Ag2Se in Cmcm
functional: r²SCAN+rVV10
crystal density: 8.02 g/cm^3
E_coh per atom: 3.11 eV/atom
observed: Ag2Se (P212121): cohesive energy = 2.91 eV per atom (heats of formation); Ag2Se (orthorhombic, P212121): density = 8.237 g/cm³ (293 K, X-ray diffraction)